1. KRbPdO₂ (space group C2/m, monoclinic): DFT-HSE06 (remark: doubtful: it includes the strain energy of another functional's geometry) energy of mixing from Rb2PdO2 and K2PdO2 in the Immm structure 4.613 meV/atom